compound; space group; case; method; remark; result
tetragonal YNi₄As₂; P4₂/mnm; (001)-oriented surface, film 5.6 angstroms in thickness; HSE06; -; work function 4.13 eV
trigonal Sn₄S₃Se₂Te₃; P3m1; neutral V_Sn center (site 2 of 4), 36-atom supercell, elemental reference states; r²SCAN; doubtful: it includes the strain energy of another functional's geometry; formation energy 0.30 eV
orthorhombic Zr₆AlCrO₂; Amm2; -; r²SCAN; -; mean distance from Cr to its 8 nearest neighbours 2.755 Å
Ca4LaY3Te7S; P1; close pair; HSE06; -; density of states within about 0.4 eV of the Fermi level 0.348 states/eV per atom